First-principles data

Pt5Zn3 [Cmmm], neutral Pt vacancy, Pt-rich by DFT-r2SCAN -> formation enthalpy 1.23 eV
tetragonal CdRbAs [P4/nmm], neutral vacant cadmium site, Cd-rich by DFT-r2SCAN -> formation enthalpy 1.61 eV
Be24C9N4 [I4/m], neutral N vacancy, N-rich by DFT-r2SCAN -> formation enthalpy 5.68 eV
triclinic Mn8Sb16O33 [P1], neutral vacant oxygen site, O-rich by r2SCAN+U -> formation enthalpy 0.88 eV
monoclinic Cd10LaCa11As9Se9 [Cm], neutral vacant selenium site, Se-rich by r2SCAN+rVV10 -> formation enthalpy 5.19 eV
orthorhombic Ir6Ag4O19 [Imm2], neutral vacant oxygen site, O-rich by DFT-r2SCAN -> formation enthalpy 0.44 eV
tetragonal TaCu2LiTe4 [P-42m], neutral vacant tellurium site, Te-rich by r2SCAN+rVV10 -> formation enthalpy 3.45 eV
cubic Ta3Ti5N8 [Im-3m], neutral vacant nitrogen site, N-rich by DFT-r2SCAN -> formation enthalpy 0.50 eV